First-principles data

Crystal; Symmetry; System; Method; Net magnetic moment [μB/atom]
FeCoSi; P3m1; -1% biaxial strain in the (11-20) plane; MGGAC; 1.00
Cs3MnO4; I-42m; on the lattice of Cs3ReO4; mTASK; 0.25
Mo2VTe6; C2/m; -; HSE06; 0.22
VHfS₄; P3̄m1; -; r²SCAN+D3(BJ)-ATM; 0.17